According to PBEsol, ZnCa3PS2Cl (Immm) (remark: doubtful: the cell and its end members may not have kept one structure) has an E_mix (ref. Ca4PS2Cl and Zn4PS2Cl, both I4/mmm) of 56.91 meV per atom.